Computed values

ordered SnSe₁.₅Te₀.₅, 2D sheet by LDA (remark: doubtful) => work function φ 5.79 eV
InSbTe₃, 2D sheet, at the lattice parameters of BiSbTe₃ by PBEsol => work function φ 5.18 eV
HfMoS₄, 2D sheet by PBEsol => work function φ 6.19 eV
HfPbTe₂Se₂, 2D sheet by HSE06 (remark: doubtful: this k-mesh is coarse for a metal) => work function φ 5.81 eV
MoReSe₄, 2D sheet by PW91 => work function φ 4.35 eV
MoReS₄, 2D sheet, biaxially strained in plane by +1.5% by r2SCAN => work function φ 4.54 eV
TiSnS₂Se₂, 2D sheet, at the lattice parameters of TiReS₂Se₂ by PBE (remark: doubtful) => work function φ 5.17 eV
HfVS₄, 2D sheet by PBE => work function φ 5.89 eV
ZrWS₂Se₂, 2D sheet by PBEsol => work function φ 5.14 eV
TaSe₂ (tantalum diselenide), 2D sheet, at the lattice parameters of TaS₂ by PBEsol => work function φ 4.76 eV
GeBiInTe₄, 2D sheet, uniaxial strain of +2.4% parallel to the shortest primitive vector by PBE (remark: doubtful) => work function φ 5.20 eV
CuO (cupric oxide), 2D sheet, at the lattice parameters of SnO by HSE06 (remark: doubtful: this k-mesh is coarse for a metal) => work function φ 4.80 eV